DFT results

Formula & Case & Theory & Remark & Ligand-uptake reaction energy [eV] \\
\hline
bare amorphous HfO2 & reaction Hf* + Hacnac(g) → Hf(acnac)* + H* (on O) (acnac = 4-iminopent-2-en-2-olate) at a top Hf atom (originally bonded to 5 O), 1.19 nm² cell & r²SCAN+rVV10 & not checked against measurements; one patch of a glass that a learned potential made & -3.05 \\
fluorinated (-111) surface of monoclinic ZrO$_{2}$ with 18.0 F atoms per nm² & reaction Zr* + F* + H2(g) → ZrH* + HF(g) at a top Zr atom (originally bonded to already come out onto the surface, 6.4 Å from its site, and has 6 F), with surface reconstruction, 1.33 nm² surface cell & RPBE//r²SCAN+rVV10 & not checked against measurements; includes a rearrangement of the surface; the surface has many rebuilt forms, and lower ones may exist; the surface is metastable, as it has a lower form & 3.50 \\
amorphous Al$_{2}$O$_{3}$ film surface carrying 7.2 fluorine atoms per nm² & reaction Al(CO)* + CO(g) → Al(CO)2* at a top Al atom (originally bonded to 2 O and 2 F), 1.11 nm² supercell & RPBE//r²SCAN+rVV10 & not checked against measurements; a state may be metastable; one patch of a glass that a learned potential made; the surface is metastable, as it has a lower form & 1.17 \\
(11-20) face of alpha-AlF$_{3}$ & reaction Al(hfac)* + F* + Hhfac(g) → Al(hfac)2* + HF(g) at a top Al atom (originally bonded to 5 F), 1.39 nm² supercell & HSE06-D3(BJ)//r²SCAN+rVV10 & not checked against measurements; a state may be metastable & -0.39 \\
bixbyite-structure In$_{2}$O$_{3}$(111) fluorinated to 3.4 F per nm² & reaction In(NMe2)2* + F* + Ga(NMe2)3(g) → In(NMe2)3* + GaF(NMe2)2(g) at a top In atom (originally bonded to 3 O and 3 F), 1.78 nm² supercell & ωB97M-V//r²SCAN+rVV10 & not checked against measurements; a state may be metastable & 0.70 \\
fluorinated (010)-oriented beta-phase Ga$_{2}$O$_{3}$, fluorine areal density 11.6×10¹⁴ cm⁻² & reaction Ga* + PEt3(g) → Ga(PEt3)* at a top Ga atom (originally bonded to 3 F and 2 O), 1.37 nm² supercell & rev-vdW-DF2//r²SCAN+rVV10 & not checked against measurements; the surface is metastable, as it has a lower form & -2.37 \\
HfF$_{4}$ (100) with one HfF$_{4}$ unit added & reaction HfBr* + F* + HBr(g) → HfBr2* + HF(g) at the added Hf atom (originally bonded to 6 F), 1.52 nm² supercell & RPBE//r²SCAN+rVV10 & not checked against measurements & 0.34 \\
HfF4(100) with one added HfF4 unit & reaction HfCl* + F* + HCl(g) → HfCl2* + HF(g) at the added Hf atom (originally bonded to 6 F), 1.52 nm² cell & RPBE//r²SCAN+rVV10 & not checked against measurements & 0.88 \\